First-principles data

1. In2Ga [Fmmm], (010) surface, 11.9 Å film: PET-OMAD-S (machine-learned potential) (remark: doubtful) surface energy 0.43 J/m²